niobium diselenide in P63/mmc, hexagonal, nanosheet, 4-layer
functional: PBE+D3(BJ)
cleavage energy: 0.6 J m-2

CdInAlO4 in R3m
functional: PBE
elastic tensor component C13: 118.0 GPa
elastic tensor component C33: 270.6 GPa
elastic tensor component C44: 24.50 GPa
ν_VRH: 0.383
polycrystalline P-wave velocity: 5.812 km/s
polycrystalline shear wave velocity: 2.534 km/s